DFT results

harmonic transition-state theory on rev-vdW-DF2 run on reaction Mo((CH3)3CN)2(CH3)Cl* → Mo((CH3)3CN)2Cl* + CH3* on Mo(110) (remark: this method missed its lab check on barriers; a ligand is bound by another atom than usual; further bonds break past the saddle) finished: log10(k_f/s⁻¹) at 200 °C = 11.0, log10(k_f/s⁻¹) at 300 °C = 11.4, log10(k_f/s⁻¹) at 400 °C = 11.6
harmonic transition-state theory on r2SCAN+rVV10//rev-vdW-DF2 run on reaction Ru(MeCp)* + O* → Ru(cyclo[C(CH2)CHCHCHCH])* + OH* on Ru(0001) (remark: the same calculation in rev-vdW-DF2 missed its lab check on barriers; no saddle was found on the path) finished: log10 of the forward reaction rate per site in s⁻¹ at unit coverages and 200 °C = -4.0, log10 of the forward reaction rate per site in s⁻¹ at unit coverages and 300 °C = -1.0, log10 of the forward reaction rate per site in s⁻¹ at unit coverages and 400 °C = 1.2, common logarithm of the rate constant of the back reaction in s⁻¹ per site, at 300 °C and unit coverages = 4.4